Computed values

Ca2Mg4AsN3 in P1; PBE; calculated highest occupied to lowest unoccupied eigenvalue gap: 0.034 eV
monoclinic BiK$_{2}$SbTe$_{4}$ in C2/m, no. 12, (010) slab, 8.9 Å film; PBEsol; mean NN distance: 3.017 Å; vertical distance between the film's topmost and bottommost nuclei: 7.061 Å; smallest interatomic separation: 2.812 Å
trigonal WHfC in P3m1, no. 156; SevenNet-l3i5 (machine-learned potential) (remark: without LO-TO splitting); top zone-centre optical mode: 530 cm⁻¹
rhombohedral HgZnSeTe in R3m, no. 160, (11$\bar{2}$0) slab, 6.4 Å film; PBEsol+D3; ionization potential: 5.28 eV